First-principles data

ScBi₂SbTe₆, Pb on the Bi site (Pb_Bi) (site 2 of 2) in a sheet, on 1 of 4 sublattice sites; WC (remark: doubtful: it includes the strain energy of another functional's geometry); substitution energy: 0.21 eV